formula	symmetry	functional	result
triclinic Fr4CoO3	No. 2	r2SCAN+U+rVV10	absolute local spin moment on Co including SOC 2.34 μB; absolute local spin moment on O including SOC 0.12 μB
hexagonal Sc6CuSn2	No. 189	r²SCAN	atomic volume 22 Å3/atom
CdAlCrO4	P4122	r2SCAN+U	electric field gradient Vzz at Cd 0.66 ×10²¹ V/m²; EFG asymmetry parameter η at the Cd site 0.61; electric field gradient Vzz at Al -1.25 ×10²¹ V/m²; EFG asymmetry parameter η at the Al site 0.09; magnitude of the Al quadrupole coupling constant 4.42 MHz; highest pure quadrupole resonance frequency of aluminum 1.33 MHz
Ba2Ca6Ir	Fm-3m	r²SCAN	mean imaginary part of the interband dielectric function from 800 to 2500 nm 24